O_P at the In core of the 30° Shockley partial dislocation in InP (F-43m) (Burgers vector 1/6⟨112⟩, line along ⟨110⟩, glide plane (111), core structure: glide set, with its core atoms paired along the line, one defect per 16.7 Å of line) was studied in r²SCAN, where its nearest-neighbour distance of O in the bulk, charge state +1 equals 2.35 Å and its Löwdin atomic charge on O in the bulk (q = +1) equals -0.72 e.
O substituting for As at the As core of a 90° Shockley partial in BAs (F-43m) (Burgers vector 1/6⟨112⟩, line along ⟨110⟩, glide plane (111), core structure: glide set, with the double-period reconstruction, one defect per 13.5 Å of line) was studied in r²SCAN, where its nearest-neighbour distance of O in the bulk, charge state 0 equals 1.45 Å, its Löwdin atomic charge on O in the bulk (q = 0) equals -0.42 e, its Hirshfeld magnetic moment of O in the bulk in charge state 0 equals 0.05 μB and its bulk defect relaxation volume (q = 0) equals -2.3 Å3.
Within r²SCAN, O on As's site at the perfect screw dislocation in GaAs (F-43m) (Burgers vector 1/2⟨110⟩, line along ⟨110⟩, core structure: glide set, reconstructed with a double period, one defect per 16.0 Å of line) is found to have a nearest-neighbor distance of O at the dislocation core, charge state -1 of 1.96 Å, a Löwdin charge on O at the dislocation core in charge state -1 of -0.67 e, a core-centre distance of the minimum-energy site, charge -1 of 1.0 Å and a percentage excess in Voronoi volume, in the pristine core, at its preferred site in charge state -1 of 5.5 %.
The O interstitial at a ⟨100⟩ edge dislocation in W (Im-3m) (⟨100⟩(011) slip system, dislocation line along ⟨011⟩, one defect every 8.9 Å along the dislocation) was studied in GGA-PBEsol, where its O nearest-neighbour distance in bulk equals 1.94 Å and its Löwdin partial charge of O in bulk material equals -0.46 e.